DFT results

| Crystal | Symmetry | Theory | V/N [A^3/atom] |
|---|---|---|---|
| Rb2Sn2(NH3) | P21/c | r²SCAN+rVV10 | 24.1 |